Calculated properties

| formula | space group | system | theory | remark | result |
|---|---|---|---|---|---|
| orthorhombic CuNiIrS4 | Imma | Co(Ni) defect, 1 in 4 | PET-OMat-S (machine-learned potential) | - | substitution energy -0.3 eV |
| cubic CaYIr4 | F-43m | Ir(Y)^0 defect, 24-atom cell, from the pure elements | r2SCAN+SOC | doubtful: it includes the strain energy of another functional's geometry | formation energy 4.6 eV |
| monoclinic MgSbSe2I (010) surface | C2/m | 6.1 Å film | hybrid DFT (HSE06) | - | computed smallest direct gap 1.193 eV |
| Mg3AgCu2 | P4/mmm | (110) surface, 8.8 Å film | DFT (r2SCAN) | - | surface energy 1.0 J/m2 |
| CrTiCN | P4mm | (110) surface, 10.4 Å film | HSEsol | - | density of states within about 0.2 eV of the Fermi level 0.159 states/eV per atom; spin polarisation near the Fermi level 19.87 %; largest spin moment on one atom 2.560 μB |
| IrIn5 | Pmma | neutral In vacancy (site 1 of 4), 24-atom cell | DFT (r2SCAN) | - | largest shift of a host atom 0.280 Å |
| hexagonal Cr4ZnC2P | P-6m2 | - | HISS | - | density of states within about 0.2 eV of the Fermi level 0.399 states/eV per atom |
| tetragonal Ge3Si2C (100) surface | I-4m2 | 5.5 Å film, hydrogen-capped | DFT-LDA | - | ionization energy 4.3 eV |